r2SCAN run on intermetallic TiTaWRh (P4mm, #99) finished: DOS(EF) = 0.57 per eV per atom
r2SCAN+U shifted to the HSE06 gap run on NiSbF₅ (P1̄, #2) finished: refractive index for 589 nm light polarised at an angle of 37° to the a-axis = 1.60, refractive index at 589 nm at 30° to the c axis = 1.69, real part of the refractive index at 589 nm with the electric field 46° off the b axis = 1.71
r2SCAN run on intermetallic Ba₇Sr₅ (C2/m, #12) finished: 5p-projected electron count per Ba site in the occupied bands = 6.0, mean energy of the filled barium 5p states measured from the Fermi level = -14.64 eV
r2SCAN run on Zn2In2Sn (P2/m) finished: modulus of the indium nuclear quadrupole coupling e²Qq/h = 19.6 MHz, highest ν_NQR(In) = 3.25 MHz, principal component of the electric field gradient at the tin site = -15.5 ×10²¹ V/m², EFG asymmetry parameter η at the Sn site = 0.38
r2SCAN run on Sc2S (P63/mmc) finished: PDOS(EF) of scandium 3d orbitals per eV per atom of Sc = 0.83, PDOS(EF) of sulfur 3p orbitals per eV per atom of S = 0.048
r2SCAN run on Y₃MgN (yttrium magnesium nitride) (R3̄c, #167) finished: ε1 at 633 nm = 4.2, Im(ε) at 633 nm = 16
r2SCAN run on Co₄AuSe₈ (cobalt gold selenide) (F4̄3m, #216) finished: reflection dip wavelength λ_dip = 740 nm, reflectivity at the bottom of the spectral dip = 40 %
r2SCAN run on intermetallic Mg₃Pd₂Zn₇ (R3̄m, #166) finished: absorption cross section per unit volume of a small sphere in water from 400 to 700 nm = 15 μm²/μm³, absorption cross section per unit volume of a small sphere in water from 700 to 1350 nm = 2.7 μm²/μm³
r2SCAN run on RbS2IO8 (C2/m) finished: S–O nearest-neighbor distance = 1.44 angstrom, I–O nearest-neighbor distance = 2.15 angstrom, Rb–O nearest-neighbor distance = 2.86 angstrom
r2SCAN run on intermetallic Sc₆Rh₅Cu (Immm, #71) finished: unscreened plasma energy of the conduction electrons = 4.18 eV, lowest of the three principal unscreened plasma energies = 3.53 eV, lowest plasmon frequency = 11.33 eV, −ε1/ε2 at 633 nm = 0.54, total solar absorptance of an opaque surface = 40 %, T_vis of a 10 nm film = 46 %
HSE06 run on Cu₃TaNbO₈ (copper tantalum niobium oxide) (P1, #1) finished: largest unsigned sphere-projected magnetic moment among copper sites = 0.75 μB, largest unsigned sphere-projected magnetic moment among oxygen sites = 0.13 μB
r2SCAN+U run on LiNiCo₂F₈ (lithium nickel cobalt fluoride) (Cmmm, #65) finished: spontaneous magnetization = 0.45 T, P(EF) = -100 %